First-principles data

| formula | case | functional | mean bond length from Ga to hydroxide [Å] | mean number of hydrogen bonds donated to the outer waters | mean number of hydrogen bonds accepted from the outer waters |
|---|---|---|---|---|---|
| Ga(OH)4⁻ (aq) | tetrahedral, singlet | B3LYP-D4/C-PCM with 12 explicit outer waters | 1.866 | 4 | 7 |